Computed values

compound, case, functional, remark, result
missing O atom near the interface of amorphous SiO2 with amorphous InGaZnO4, "3.1 Å into the amorphous InGaZnO4 from interface 2, at a site bonded to 1 Ga + 1 In + 1 Zn, Fermi level at the VBM of amorphous InGaZnO4, against O2 molecules", r2SCAN, one site in one model; not checked against measurements, formation energy of the defect with charge q = +1 2.28 eV; formation energy of the defect with charge q = 0 3.70 eV
bare Cu(111), "RuO4 adsorbed on a full inhibitor layer of 3-hexyne (bound by hexyne → C6H9* + ½ H2; 2.7 per nm²), 1.48 nm² cell, gas at 10 Pa", transition-state theory on r2SCAN+rVV10, "not checked against measurements; the inhibitors move aside, over an unknown barrier; with estimated vibrations", "log₁₀ of the equilibrium fractional surface coverage of the undissociated molecule at 250 °C, reactions excluded 0.0"